r2SCAN+rVV10 shifted to the HSE06 gap gives C2H9Cl2N5 (P21/c) an absorption threshold for vertical transitions at α = 1 μm⁻¹ of 5.25 eV, a computed optical absorption onset relative to Eg of 0.12 eV, an absorption threshold for vertical transitions at α = 10 μm⁻¹ of 5.52 eV, an α at 589 nm (direct transitions only) of 0.00 per μm and a limiting efficiency of a 0.5-micrometre-thick solar cell based on the direct absorption spectrum of 0.0 %.
r2SCAN+U shifted to the HSE06 gap gives CaCr2O4 (Pmmn) an absorption threshold for vertical transitions at α = 1 μm⁻¹ of 4.81 eV, a computed optical absorption onset relative to Eg of 0.09 eV, an absorption threshold for vertical transitions at α = 10 μm⁻¹ of 5.13 eV, an α at 589 nm (direct transitions only) of 0.00 per μm and a limiting efficiency of a 0.5-micrometre-thick solar cell based on the direct absorption spectrum of 0.0 %.
r2SCAN+rVV10 shifted to the HSE06 gap predicts that C20H34N4O4S2 (P-1) has an absorption threshold for vertical transitions at α = 1 μm⁻¹ of 4.25 eV, a computed optical absorption onset relative to Eg of 0.09 eV, an absorption threshold for vertical transitions at α = 10 μm⁻¹ of 4.48 eV, an α at 589 nm (direct transitions only) of 0.00 per μm and a limiting efficiency of a 0.5-micrometre-thick solar cell based on the direct absorption spectrum of 0.0 %.
r2SCAN+rVV10 shifted to the HSE06 gap gives C3H11Br3InNSi (P21/c) an absorption threshold for vertical transitions at α = 1 μm⁻¹ of 4.75 eV, a computed optical absorption onset relative to Eg of 0.03 eV, an absorption threshold for vertical transitions at α = 10 μm⁻¹ of 5.22 eV, an α at 589 nm (direct transitions only) of 0.00 per μm and a limiting efficiency of a 0.5-micrometre-thick solar cell based on the direct absorption spectrum of 0.0 %.
r2SCAN shifted to the HSE06 gap predicts that ZnBeS2 (Pmn21) has an absorption threshold for vertical transitions at α = 1 μm⁻¹ of 4.68 eV, a computed optical absorption onset relative to Eg of 0.77 eV, an absorption threshold for vertical transitions at α = 10 μm⁻¹ of 5.29 eV, an α at 589 nm (direct transitions only) of 0.00 per μm and a limiting efficiency of a 0.5-micrometre-thick solar cell based on the direct absorption spectrum of 0.0 %.
r2SCAN+rVV10 shifted to the HSE06 gap gives Li3YBr4Cl2 (C2) an absorption threshold for vertical transitions at α = 1 μm⁻¹ of 5.63 eV, a computed optical absorption onset relative to Eg of 0.32 eV, an absorption threshold for vertical transitions at α = 10 μm⁻¹ of 5.87 eV, an α at 589 nm (direct transitions only) of 0.00 per μm and a limiting efficiency of a 0.5-micrometre-thick solar cell based on the direct absorption spectrum of 0.0 %.
r2SCAN shifted to the HSE06 gap with spin–orbit coupling predicts that SrPb2Br6 (C2/m) has an absorption threshold for vertical transitions at α = 1 μm⁻¹ of 3.43 eV, a computed optical absorption onset relative to Eg of 0.14 eV, an absorption threshold for vertical transitions at α = 10 μm⁻¹ of 3.72 eV, an α at 589 nm (direct transitions only) of 0.00 per μm and a limiting efficiency of a 0.5-micrometre-thick solar cell based on the direct absorption spectrum of 1.4 %.
r2SCAN shifted to the HSE06 gap gives GaAlN2 (I-42d) an absorption threshold for vertical transitions at α = 1 μm⁻¹ of 4.26 eV, a computed optical absorption onset relative to Eg of 0.03 eV, an absorption threshold for vertical transitions at α = 10 μm⁻¹ of 5.07 eV, an α at 589 nm (direct transitions only) of 0.00 per μm and a limiting efficiency of a 0.5-micrometre-thick solar cell based on the direct absorption spectrum of 0.0 %.
r2SCAN shifted to the HSE06 gap with spin–orbit coupling predicts that laurionite-type Ba(OH)I has an absorption threshold for vertical transitions at α = 1 μm⁻¹ of 5.10 eV, a computed optical absorption onset relative to Eg of 0.11 eV, an absorption threshold for vertical transitions at α = 10 μm⁻¹ of 5.51 eV, an α at 589 nm (direct transitions only) of 0.00 per μm and a limiting efficiency of a 0.5-micrometre-thick solar cell based on the direct absorption spectrum of 0.0 %.
r2SCAN+rVV10 shifted to the HSE06 gap gives CsSnAsBr6 (P312) an absorption threshold for vertical transitions at α = 1 μm⁻¹ of 3.16 eV, a computed optical absorption onset relative to Eg of 0.15 eV, an absorption threshold for vertical transitions at α = 10 μm⁻¹ of 3.93 eV, an α at 589 nm (direct transitions only) of 0.00 per μm and a limiting efficiency of a 0.5-micrometre-thick solar cell based on the direct absorption spectrum of 2.7 %.
r2SCAN shifted to the HSE06 gap predicts that BaCuGaF6 (C2) has an absorption threshold for vertical transitions at α = 1 μm⁻¹ of 3.79 eV, a computed optical absorption onset relative to Eg of 0.41 eV, an absorption threshold for vertical transitions at α = 10 μm⁻¹ of 6.41 eV, an α at 589 nm (direct transitions only) of 0.00 per μm and a limiting efficiency of a 0.5-micrometre-thick solar cell based on the direct absorption spectrum of 0.5 %.
r2SCAN shifted to the HSE06 gap predicts that RbBiClF3 (C2/m) has an absorption threshold for vertical transitions at α = 1 μm⁻¹ of 5.72 eV, a computed optical absorption onset relative to Eg of 0.41 eV, an absorption threshold for vertical transitions at α = 10 μm⁻¹ of 5.82 eV, an α at 589 nm (direct transitions only) of 0.00 per μm and a limiting efficiency of a 0.5-micrometre-thick solar cell based on the direct absorption spectrum of 0.0 %.
r2SCAN shifted to the HSE06 gap predicts that AgBiMo2O8 (I-4m2) has an absorption threshold for vertical transitions at α = 1 μm⁻¹ of 3.46 eV, a computed optical absorption onset relative to Eg of 0.09 eV, an absorption threshold for vertical transitions at α = 10 μm⁻¹ of 4.37 eV, an α at 589 nm (direct transitions only) of 0.00 per μm and a limiting efficiency of a 0.5-micrometre-thick solar cell based on the direct absorption spectrum of 1.3 %.
r2SCAN+rVV10 shifted to the HSE06 gap gives Fr4NaCl5 (R-3m) an absorption threshold for vertical transitions at α = 1 μm⁻¹ of 5.61 eV, a computed optical absorption onset relative to Eg of 0.18 eV, an absorption threshold for vertical transitions at α = 10 μm⁻¹ of 6.44 eV, an α at 589 nm (direct transitions only) of 0.00 per μm and a limiting efficiency of a 0.5-micrometre-thick solar cell based on the direct absorption spectrum of 0.0 %.
r2SCAN shifted to the HSE06 gap gives Bi2NpO6 (Pnnm) an absorption threshold for vertical transitions at α = 1 μm⁻¹ of 3.53 eV, a computed optical absorption onset relative to Eg of 0.61 eV, an absorption threshold for vertical transitions at α = 10 μm⁻¹ of 3.69 eV, an α at 589 nm (direct transitions only) of 0.00 per μm and a limiting efficiency of a 0.5-micrometre-thick solar cell based on the direct absorption spectrum of 1.7 %.
r2SCAN+rVV10 shifted to the HSE06 gap gives C13H9ClN4OS (P-1) an absorption threshold for vertical transitions at α = 1 μm⁻¹ of 3.79 eV, a computed optical absorption onset relative to Eg of 0.29 eV, an absorption threshold for vertical transitions at α = 10 μm⁻¹ of 3.82 eV, an α at 589 nm (direct transitions only) of 0.00 per μm and a limiting efficiency of a 0.5-micrometre-thick solar cell based on the direct absorption spectrum of 0.6 %.